| Compound | Space group | Theory | Remark | Result |
|---|---|---|---|---|
| Mg2ZnCdS4 | I-4 | DFT (PBEsol) | - | harmonic mean of the directional hole effective masses 0.511 m_e; G_H 20.74 GPa; Young's modulus (Voigt–Reuss–Hill average) 56.11 GPa; Γ-point frequency of the computational cell's topmost phonon branch 359.0 1/cm; mixing energy relative to MgZnS2 and MgCdS2 in the I-42d structure 3.140 meV/atom; polycrystalline Poisson's ratio ν (Hill average) 0.353 |
| CaBiPO6 | P312 | TASK | - | harmonic mean of the directional hole effective masses 4.204 m_e |
| RbCdAsBr3Cl3 | P1 | rev-vdW-DF2 | doubtful | harmonic mean of the directional hole effective masses 3.931 m_e |
| Ba4Tl3InBi2As2 | Cm | SOGGA | - | harmonic mean of the directional hole effective masses 0.491 m_e |